{"formula": "α-cristobalite SiO2(101) with 4.9 single silanols per nm²", "case": "band of the O-H stretch of hydrogen-bonded OH bonded to Si (2 modes per cell) at the reacting site after the step Hf-O-H* + SiH(NMe2)3 → Hf-O-SiH(NMe2)2* + HNMe2 (earlier: HfCl4 binds at O-H and loses Cl as HCl, then H2O replaces the grafted group's Cl with OH, releasing HCl (three times)), 1.6 nm² cell", "xc": "PBEsol", "remark": "not checked against measurements; the product may have lower forms; rough, from few k-points", "infrared intensity (per cell, summed over both in-plane directions) [km/mol]": 4100}